Simulation summary

r2SCAN with HSE06 band edges run on c-boron phosphide, point defect Gd_B, dopant-favourable growth limit, (Δμ_Gd, Δμ_B) = (-3.63, -0.9) eV with respect to the elements (remark: not converged with the cell's size; the defect may not keep this charge in a larger cell; the guest's 4f shell is frozen; not checked against measurements) finished: formation energy in the -1 charge state with the Fermi level at the valence band maximum = 11.32 eV